With r²SCAN, we obtain for BeAs2 (space group C2/c) a ratio of bulk modulus to shear modulus of 1.31, a longitudinal speed of sound of 5.77 km s⁻¹, a speed of sound (transverse waves) of 3.55 km s⁻¹, a mean sound speed of 3.91 km s⁻¹, a T$_{Debye}$ of 438 K and a theoretical minimum κ$_{L}$ of 1.0 W/mK.